DFT results

At the r2SCAN meta-GGA level, PdAu (Pmma, #51) (remark: metallic, and in good metals electrons carry most of the heat) shows a bulk modulus divided by modulus of rigidity of 4.26, a speed of sound (longitudinal) of 3.75 km s⁻¹, a shear wave velocity of 1.59 km s⁻¹, a v_m of 1.79 km s⁻¹, a T_D of 211 K and a minimum phonon thermal conductivity of 0.60 W/(m·K).
At the r2SCAN meta-GGA level, Rh4Zn2GaSn (P4/mmm) (remark: metallic, and in good metals electrons carry most of the heat) shows a bulk modulus divided by modulus of rigidity of 2.22, a speed of sound (longitudinal) of 5.46 km s⁻¹, a shear wave velocity of 2.90 km s⁻¹, a v_m of 3.24 km s⁻¹, a T_D of 399 K and a minimum phonon thermal conductivity of 1.1 W/(m·K).
At the r2SCAN meta-GGA level, Ti3Cu2O (P4_132, #213) (remark: metallic, and in good metals electrons carry most of the heat) shows a bulk modulus divided by modulus of rigidity of 1.81, a speed of sound (longitudinal) of 6.71 km s⁻¹, a shear wave velocity of 3.78 km s⁻¹, a v_m of 4.21 km s⁻¹, a T_D of 539 K and a minimum phonon thermal conductivity of 1.5 W/(m·K).
According to r2SCAN meta-GGA, Mo3Fe8Ru (P3m1, #156) (remark: metallic, and in good metals electrons carry most of the heat) has a bulk modulus divided by modulus of rigidity of 2.12, a speed of sound (longitudinal) of 5.86 km s⁻¹, a shear wave velocity of 3.15 km s⁻¹, a v_m of 3.52 km s⁻¹, a T_D of 447 K and a minimum phonon thermal conductivity of 1.2 W/(m·K).